[r2SCAN] Mg30ZnSnO32 in P4/mmm, tetragonal: convex hull distance ΔE_hull = 65 meV/atom, atomization energy per atom = 5.11 eV atom⁻¹, crystallographic density Dx = 3.85 g/cm³, energy of formation including the spin-orbit interaction = -2.817 eV atom⁻¹
[r2SCAN] RhPt2Au in P4/mmm, tetragonal: Vzz(Rh) = -3.24 ×10²¹ V/m², η of the EFG at Rh = 0.00
[r2SCAN shifted to the HSE06 gap] La2PdO4 in Cmce, orthorhombic: refractive index extrapolated to infinite wavelength = 2.52, ε∞ = 6.34, RI at 589 nm = 4.37, optical anisotropy Δn in the long-wavelength limit = 0.588, birefringence (λ = 589 nm) = 3.019, direct absorption edge (α = 1 μm⁻¹) = 2.02 eV
[r2SCAN] MgNi6In6 in Immm, orthorhombic: μ_0M_s = 0.049 T, spin polarization at the Fermi level = 18 %
[r2SCAN+rVV10] C22H12Cl2N2O in P-1, triclinic: Vzz(O) = -18.0 ×10²¹ V/m², η of the EFG at O = 0.21, absolute value of the nuclear quadrupole coupling constant of oxygen = 11.2 MHz, O NQR frequency ν_NQR (highest line) = 3.32 MHz
[r2SCAN+rVV10] Ba6P2I3Br in C2/m, monoclinic: atomic volume = 38.9 Å³ per atom
[r2SCAN] Rb2Hg3ZnF12 in R-3m, rhombohedral: F 2p PDOS per atom integrated over occupied states = 5.7, EF-referenced center of mass of the occupied F 2p partial DOS = -2.69 eV
[r2SCAN+rVV10] C11H20N2O in P2_1, monoclinic: N 2p PDOS per atom integrated over occupied states = 3.4, centroid of the occupied N 2p PDOS (E_VBM = 0) = -4.29 eV
[r2SCAN] Ni5AgGa4 in P4/mmm, tetragonal: density of states at the Fermi energy = 0.44 per eV per atom
[r2SCAN+rVV10] C24H22N4O8S2 in P-1: m*_DOS (electrons) = 13 mₑ, effective density of states in the conduction band at 300 K = 1.2e+21 per cm³, energy separation to the next conduction band = 1.03 eV, valence-band hole effective mass = 31 mₑ, hole DOS mass mdh = 17 mₑ, effective density of states in the valence band at 300 K = 1.7e+21 per cm³
[r2SCAN] Ta4Nb5W in P4/mmm, tetragonal: density of states at the Fermi energy = 1.24 per eV per atom
[r2SCAN] BaCa3Rh in P1, triclinic: mean atoms-in-molecules (AIM) charge on Ba = 0.79 e, mean atoms-in-molecules (AIM) charge on Ca = 0.82 e, mean atoms-in-molecules (AIM) charge on Rh = -3.27 e
[r2SCAN] Tl2PO3 in Pbca, orthorhombic: calculated Eg^dir = 3.10 eV, calculated band-gap energy (incl. SOC) = 2.78 eV
[r2SCAN+rVV10] RaCaBr4 in P2/c, monoclinic: average Bader volume of Ra = 31.3 Å3, average Bader volume of Ca = 14.3 Å3, average Bader volume of Br = 41.9 Å3
[r2SCAN] Ba2Pd12Si7 in P-6, hexagonal: Ba 5d PDOS at EF (states/eV/Ba atom) = 0.50, Pd 4d PDOS at EF (states/eV/Pd atom) = 0.25, Si 3p PDOS at EF (states/eV/Si atom) = 0.47
[r2SCAN] NbAs in Pnma, orthorhombic: closest Nb–As contact distance = 2.57 angstrom
[r2SCAN+rVV10] CaLa2AlN in P4/mmm, tetragonal: Ca 3d PDOS at EF (states/eV/Ca atom) = 0.17, La 5d PDOS at EF (states/eV/La atom) = 0.43, La 4f PDOS at EF (states/eV/La atom) = 0.032, Al 3p PDOS at EF (states/eV/Al atom) = 0.52, N 2p PDOS at EF (states/eV/N atom) = 0.019
[r2SCAN] Ti2S3 in R-3, rhombohedral: unscreened Drude ħω_p = 2.64 eV, minimum unscreened ħω_p over polarizations = 1.27 eV, lowest plasmon frequency = 8.23 eV, percentage of solar radiation absorbed by an opaque slab = 59 %, visible light transmission (VLT) through a 10 nm film = 48 %, bandwidth of hyperbolic dispersion = 0.00 eV
[r2SCAN+rVV10] Sn4Te2SeS in P2/m: imaginary dielectric function ε2 (interband only) at 0.5 eV = 11, imaginary dielectric function ε2 (interband only) at 0.75 eV = 16, imaginary dielectric function ε2 (interband only) at 1 eV = 28, imaginary dielectric function ε2 (interband only) at 1.25 eV = 34, imaginary dielectric function ε2 (interband only) at 1.5 eV = 46, imaginary dielectric function ε2 (interband only) at 2 eV = 55
[r2SCAN+rVV10] Cs2CaTe2 in Ibam, orthorhombic: electron effective mass along [001] = 0.28 mₑ, effective electron mass in the a direction = 0.32 mₑ, electron effective mass along b = 0.37 mₑ
[r2SCAN] HfZr2Ni2Pd2P4 in Pm, monoclinic: Pd 4d PDOS per atom integrated over occupied states = 9.2, EF-referenced center of mass of the occupied Pd 4d partial DOS = -3.96 eV, P 3p PDOS per atom integrated over occupied states = 3.8, EF-referenced center of mass of the occupied P 3p partial DOS = -4.59 eV
[HSE06] Tl4SnTe3 in I4/mcm, tetragonal: calculated bandgap energy = 0.22 eV
[r2SCAN+rVV10] Sn5Se4S in I4/mmm: shear modulus μ = 32.2 GPa, Young's modulus (Y) = 81.0 GPa, Poisson's ratio ν = 0.26, crystallographic density Dx = 5.95 g/cm³, bulk modulus (K) = 56.3 GPa, universal elastic anisotropy (AU) = 2.3
[r2SCAN] Y3Mg3Rh2Pt in P-62m: small-sphere absorption in water over the 400–700 nm range = 18 μm²/μm³, small-sphere absorption in water over the 700–1350 nm range = 4.7 μm²/μm³